Calculated properties

Formula, System, Functional, Remark, Electronic contribution to the mean static polarizability [Å^3]
gaseous HfCp(NH2), name: amido(cyclopentadienyl)hafnium, ωB97M-V without VV10//ωB97X-D3(BJ), not checked against measurements; spin-contaminated, 18.3
gaseous Sn(acac)2, name: bis(acetylacetonato)tin, ωB97M-V without VV10//ωB97X-D3(BJ), not checked against measurements, 26.2
gaseous TaMe, name: methyltantalum, ωB97M-V without VV10//ωB97X-D3(BJ), not checked against measurements, 14.0
gaseous AlMe(OAc), name: (acetato)(methyl)aluminium, ωB97M-V without VV10//ωB97X-D3(BJ), not checked against measurements, 12.0
gaseous In(MeCp)Me, name: methyl(methylcyclopentadienyl)indium, ωB97M-V without VV10//ωB97X-D3(BJ), not checked against measurements, 19.4
gaseous Al(OAc)2, name: bis(acetato)aluminium, ωB97M-V without VV10//ωB97X-D3(BJ), not checked against measurements, 13.8
gaseous Ru(allyl)2(cod), "name: bis(allyl)(1,5-cyclooctadiene)ruthenium", ωB97M-V without VV10//ωB97X-D3(BJ), not checked against measurements, 28.5
gaseous SiCl3(NHMe), name: trichloro(methylamino)silane, ωB97M-V without VV10//ωB97X-D3(BJ), not checked against measurements, 12.6
gaseous BF(NH2), name: amidofluoroboron, ωB97M-V without VV10//ωB97X-D3(BJ), not checked against measurements, 4.33
gaseous GaMe2(NCO), name: (isocyanato)dimethylgallium, ωB97M-V without VV10//ωB97X-D3(BJ), not checked against measurements, 11.0
gaseous RuS3, name: ruthenium trisulfide, ωB97M-V without VV10//ωB97X-D3(BJ), not checked against measurements, 15.8
gaseous TiCp(OMe)3, name: (cyclopentadienyl)trimethoxotitanium, ωB97M-V without VV10//ωB97X-D3(BJ), not checked against measurements, 21.0
gaseous PdCp(NH2), name: amido(cyclopentadienyl)palladium, ωB97M-V without VV10//ωB97X-D3(BJ), not checked against measurements, 15.7
gaseous MoBr2(CO), name: dibromo(carbonyl)molybdenum, ωB97M-V without VV10//ωB97X-D3(BJ), not checked against measurements, 15.4
gaseous Ti(C5Me5)(OMe)2, name: dimethoxo(pentamethylcyclopentadienyl)titanium, ωB97M-V without VV10//ωB97X-D3(BJ), not checked against measurements, 27.1
gaseous MoS2, name: molybdenum disulfide, ωB97M-V without VV10//ωB97X-D3(BJ), not checked against measurements, 13.8
gaseous MoMeCl4, name: tetrachloro(methyl)molybdenum, ωB97M-V without VV10//ωB97X-D3(BJ), not checked against measurements, 17.8
gaseous Mg(OH)(OiPr), name: hydroxo(isopropoxo)magnesium, ωB97M-V without VV10//ωB97X-D3(BJ), not checked against measurements, 10.1
gaseous SiH3SiH, name: silylsilylene, ωB97M-V without VV10//ωB97X-D3(BJ), not checked against measurements, 10.0
gaseous GaCl(OMe), name: chloro(methoxo)gallium, ωB97M-V without VV10//ωB97X-D3(BJ), not checked against measurements, 9.81
gaseous RuH3, name: ruthenium trihydride, ωB97M-V without VV10//ωB97X-D3(BJ), not checked against measurements, 6.18
gaseous TeOBr2, name: dibromooxotellurium, ωB97M-V without VV10//ωB97X-D3(BJ), not checked against measurements, 13.1
gaseous TaCl(OMe), name: chloro(methoxo)tantalum, ωB97M-V without VV10//ωB97X-D3(BJ), not checked against measurements; a ground state's spin is unsure; spin-contaminated, 13.1
gaseous Hf(EtCp)(NMe2)2, name: bis(dimethylamido)(ethylcyclopentadienyl)hafnium, ωB97M-V without VV10//ωB97X-D3(BJ), not checked against measurements, 28.8
gaseous Ga(NMe2)2, name: bis(dimethylamido)gallium, ωB97M-V without VV10//ωB97X-D3(BJ), not checked against measurements, 16.3
gaseous SiH2Cl, name: chlorosilyl radical, ωB97M-V without VV10//ωB97X-D3(BJ), not checked against measurements, 6.79
gaseous TiCl3(SMe), name: trichloro(methanethiolato)titanium, ωB97M-V without VV10//ωB97X-D3(BJ), not checked against measurements, 17.0
gaseous MnCp(OH), name: (cyclopentadienyl)(hydroxo)manganese, ωB97M-V without VV10//ωB97X-D3(BJ), not checked against measurements, 12.5
gaseous Si(vinyl)F2, name: difluoro(vinyl)silicon, ωB97M-V without VV10//ωB97X-D3(BJ), not checked against measurements, 8.00
gaseous W(CO)2(N2), name: dicarbonyl(dinitrogen)tungsten, ωB97M-V without VV10//ωB97X-D3(BJ), not checked against measurements, 14.4
gaseous GeMe(OH)3, name: trihydroxy(methyl)germane, ωB97M-V without VV10//ωB97X-D3(BJ), not checked against measurements, 8.07
gaseous Ru(MeCp)(NH2), name: amido(methylcyclopentadienyl)ruthenium, ωB97M-V without VV10//ωB97X-D3(BJ), not checked against measurements, 16.2